First-principles data

When an ordered monolayer of the phosphonic acid C10H6F17O3P (R-PO(OH)2 → RPO3H* + ½ H2, R = 1H,1H,2H,2H-perfluorodecyl) on bare RuAl(110) (2.66 molecules per nm², 1 per cell) is calculated with rev-vdW-DF2 (remark: this kind of calculation missed its lab check; r2SCAN+rVV10's magnetism here may be an artefact; such tilts were far too large), the tail tilt angle θ from the surface normal is 47 deg.
When an ordered monolayer of the thiol C6HF5S (R-SH → RS* + ½ H2, R = pentafluorophenyl) on bare W(110) (2.83 molecules per nm², 1 per cell) is calculated with rev-vdW-DF2 (remark: this kind of calculation missed its lab check; such tilts were far too large; a packing with broken molecules is lower, so the layer may not last), the tail tilt angle θ from the surface normal is 42 deg.
We ran rev-vdW-DF2 on an ordered monolayer of the phosphonic acid C10H6F17O3P (R-PO(OH)2 → RPO3H* + ½ H2, R = 1H,1H,2H,2H-perfluorodecyl) on clean Ni(111) (2.4 molecules/nm², 1 per cell) (remark: this kind of calculation missed its lab check; such tilts were far too large) and found that its tail tilt angle θ from the surface normal is 57 deg.
When an ordered monolayer of the carboxylic acid C12H24O2 (R-COOH → RCOO* + H*, R = undecyl, H* on a surface anion) on bare AlN(10-10) (3.24 molecules per nm², 1 per cell) is calculated with rev-vdW-DF2 (remark: this kind of calculation missed its lab check; such tilts were far too large), the tail tilt angle θ from the surface normal is 52 deg.
We ran rev-vdW-DF2 on an ordered monolayer of the sulfonic acid C18H38O3S (R-SO3H → RSO3* + ½ H2, R = octadecyl) on bare Rh(111) (3.22 molecules per nm², 1 per cell) (remark: this kind of calculation missed its lab check; such tilts were far too large) and found that its tail tilt angle θ from the surface normal is 55 deg.
When an ordered monolayer of the alcohol C12H26O (R-OH → RO* + ½ H2, R = dodecyl) on bare Al(111) (3.63 molecules per nm², 1 per cell) is calculated with rev-vdW-DF2 (remark: this kind of calculation missed its lab check; such tilts were far too large), the tail tilt angle θ from the surface normal is 49 deg.
When an ordered monolayer of the phosphonic acid C10H6F17O3P (R-PO(OH)2 → RPO3H* + H*, R = 1H,1H,2H,2H-perfluorodecyl, H* on a surface anion) on bare tetragonal SrTiO3(001), TiO2-ended (3.3 molecules per nm², 1 per cell) is calculated with rev-vdW-DF2 (remark: this kind of calculation missed its lab check; such tilts were far too large), the tail tilt angle θ from the surface normal is 37 deg.